First-principles data

We ran HSE06 ΔSCF on r2SCAN+rVV10 geometries on an O atom (in C4H11O2Si; bonded to H and Si; accepting an H bond from O, donating an H bond to O) of the adsorbed product of the step O-Si(nPr)(OMe)2* + H2O → O-Si(nPr)(OH)(OMe)* + MeOH (earlier: Si(nPr)(OMe)3 binds at O-H and loses OMe as MeOH) on a-SiO2 with OH coverage of 4.1 nm⁻² (coverage 0.69 per nm²) (remark: its lab check passed, but had no case like this; one small patch, and a learned potential made the glass; the surface is metastable, as it has a lower form; the product may have lower forms) and found that its core-level O 1s binding energy (from the vacuum level of the adsorbate-free surface, calibrated to one measured line) is 538.06 eV and its core-level O 1s binding-energy shift (relative to the substrate's own line) is -0.11 eV.
When an O atom (in a molecule with no bond to the surface; bonded to C; accepting 2 H bonds from O) of intact adsorbed HCOOH on (0001)-oriented α-Al2O3 with its surface hydroxylated to 15.3 bridging OH per nm² (coverage 0.73 per nm²) is calculated with PBEsol ΔSCF on r2SCAN+rVV10 geometries, the core-level O 1s binding energy (from the vacuum level of the adsorbate-free surface, calibrated to one measured line) is 536.98 eV and the core-level O 1s binding-energy shift (relative to the substrate's own line) is 2.64 eV.